Computed values

rev-vdW-DF2 predicts that the reaction SiHCl3* → SiHCl2* + Cl* on Ru/Si-terminated CsCl-type RuSi(110) precovered with 7.2 Cl per nm² (0.97 nm² of surface per periodic cell) (remark: this method missed its lab check on clean surfaces' barriers; the surface itself rearranges; the layer rearranges into a higher form than its reference, and a lower one may exist; DFT didn't follow the whole path; it binds differently on the clean surface; the clean surface's value is doubtful) has a transition-state energy relative to that on the clean surface, both referenced to the gas phase of 0.99 eV.